Computed values

[DFT-HSE06] diamond-cubic germanium, complex formed by substitutional Sb and the vacancy, experimental lattice parameters, q = -2, S = 1/2, approximately Cs symmetry (remark: probably depends on the cell's size): total net spin on germanium atoms = 0.99 electrons, total net spin on antimony atoms = 0.01 electrons
[DD-PBE0 on HSE06 geometries] α-quartz germanium oxide, Mg replacing Ge, q = -1, S = 1/2, approximately C2 symmetry: total net spin on germanium atoms = -0.01 electrons, total net spin on magnesium atoms = -0.01 electrons, total net spin on oxygen atoms = 1.03 electrons